DFT results

GGA-PBE gives HgGeSe2 (Pmn21) (remark: doubtful: it relaxed to a cell whose proportions differ from the given one's by over 8%) a volume of 27 Å³/atom.